Task: estimate the r²SCAN result for Sn on Hf's site next to interstitial O in monoclinic HfO2 (P21/c) (charge 0, on the O site with 3 Hf at 2.04 to 2.14 Å) (remark: such values missed their lab check, which had only other elements; the frozen core may make Hf's shifts 10 to 20% too large).
Answer: initial-state shift in Hf 4f core-electron binding energy (ΔCEBE) from its perfect-crystal value, for a single atom 2.5 Å from the defect center 0.25 eV, initial-state shift in Hf 4f core-electron binding energy (ΔCEBE) from its perfect-crystal value, for a single atom 2.6 Å from the defect center 0.15 eV and initial-state shift in Hf 4f core-electron binding energy (ΔCEBE) from its perfect-crystal value, for a single atom 4.1 Å from the defect center 0.06 eV

Task: estimate the r²SCAN result for the (Si$_{Hf}$–F$_{O}$) defect complex in ordered Hf$_{0.5}$Zr$_{0.5}$O$_2$ (Pc, monoclinic) (polar orthorhombic polymorph, (001) planes occupied alternately by hafnium and zirconium, defect of net charge -1 at the oxygen position 2.13 to 2.25 Å from 2 Hf and 2.13 to 2.26 Å from 2 Zr) (remark: such values missed their lab check, which had only other elements; the frozen core may make Hf's shifts 10 to 20% too large).
Answer: initial-state shift in Hf 4f core-electron binding energy (ΔCEBE) from its perfect-crystal value, for a single atom 2.7 Å from the defect center -0.24 eV and initial-state shift in Hf 4f core-electron binding energy (ΔCEBE) from its perfect-crystal value, for a single atom 3.9 Å from the defect center -0.48 eV